rev-vdW-DF2 predicts that the band of the antisymmetric N-H stretch of weakly hydrogen-bonded NH2 bonded to Si (2 modes per cell) at the reacting site after the step N-H* + Hf(MeCp)2Me(OMe) → N-Hf(MeCp)2(OMe)* + CH4 on β-Si3N4(0001) with 6.0 NH2 and 6.0 NH per nm² (1.5 nm² cell) (remark: the product may have lower forms) has an average interatomic distance in the bonds that stretch of 1.021 Å.
transition-state theory on RPBE//r2SCAN+rVV10 gives the reaction O-H* + HfCl4 → O-HfCl3* + HCl (first ligand exchange) on α-quartz SiO2(0001) with 9.7 geminal silanols per nm² (cell cross-section 1.44 nm² parallel to the surface) (remark: r2SCAN+rVV10 missed its lab check on barriers; a higher saddle may lie on the way; the products lie above the transition state) a log10(rate/s⁻¹) per free site from the gas at 1 Torr, 100 °C of -12.9, a log10(rate/s⁻¹) per free site from the gas at 1 Torr, 200 °C of -10.1, a log10(rate/s⁻¹) per free site from the gas at 1 Torr, 300 °C of -8.3 and a log10(rate/s⁻¹) per free site from the gas at 1 Torr, 400 °C of -7.0.
r2SCAN on r2SCAN+rVV10 geometries gives an F atom (bonded to Ta of the surface) of reacted HF (split into F (on Ta) and H (on Ta)) on bare, distorted (100) surface of cubic TaN (at a coverage of 0.65/nm²) (remark: the thin slab distorts; the surface is metastable, as it has a lower form; other products may be lower) a ground-state partial charge on F from Bader analysis of -0.69 e, a q_Bader(F) with the core hole (hole charge included) of 0.00 e and an adsorbate's uptake of Bader electrons in response to core ionisation (overstates the charge transfer) of 0.31.
r2SCAN+rVV10 gives a surface Ti atom (bonded to 8 Si, and to Cl and Al of the adsorbate; 0.1 Å above the adsorbate-free surface's top heavy atom) beside intact adsorbed AlCl3 on bare C54-TiSi2(001) (coverage 0.64 per nm²) (remark: the thin slab distorts; the surface is metastable, as it has a lower form; at best metastable, as a reacted form is lower; a bond of the surface opens) a minimum bond distance r_min(Ti–Si) of 2.53 Å, a longest Ti-Si bond distance of 2.86 Å, a titanium–chlorine bond distance to the adsorbate of 2.56 Å and a titanium–aluminum bond distance to the adsorbate of 3.03 Å.
r2SCAN predicts that Si (Fd-3m) with Al on 1.85% of the Si sites (9.2×10²⁰ cm⁻³) (periodic array of neutral dopants, at the undoped r2SCAN lattice, no spin-orbit coupling) (remark: not checked against measurements) has a distance of the Fermi level below the top of the valence band when as many holes are added to the undoped host's rigid bands of 0.286 eV and a density of states at the Fermi energy for a rigid-band model of the pristine host with equal hole density of 5.1e+21 per eV per cm³.
HSE06 predicts that Hg on Ga's site in wurtzite GaN (P63mc) (net spin 1 μB at charge 0 and 0 μB at charge -1) (remark: such energies were too low in their lab check) has a vertical PL energy, conduction band electron captured by the defect at q = 0 of 2.08 eV, an E_abs for electron photoemission to the conduction band from q = -1 (vertical) of 2.88 eV, a vertical optical emission energy, defect to valence band, charge -1 before capture of 0.34 eV and an optical ionization energy (vertical) for hole detrapping from charge 0 of 1.13 eV.
HSE06 ΔSCF on r2SCAN geometries gives non-crystalline InGaZnO4 formed by cooling at 3 kelvin per picosecond (quenched, defect-free, sample ID 8) (remark: such values missed their lab check; a learned potential made the glass) a mean O 1s − In 3d core-level binding energy difference minus that of crystalline In2O3 of -0.03 eV, a shift in the mean binding-energy separation (O 1s minus Ga 2p) with respect to crystalline β-Ga2O3 of -0.28 eV and a mean O 1s − Zn 2p core-level binding energy difference minus that of crystalline ZnO of -0.41 eV.
r2SCAN gives a water molecule taken up intact or as two OH groups by an amorphous oxide of indium, gallium and zinc in the atomic ratio 1:1:4 (mean over sites beside voids, Fermi level at the conduction band minimum, against water vapour) (remark: a learned potential made the glass; not checked against measurements, and a related check on crystals missed; without dispersion) a formation energy (charge 0, as two hydroxyls) of -1.31 eV and a formation energy (charge 0, as a whole molecule) of -0.68 eV.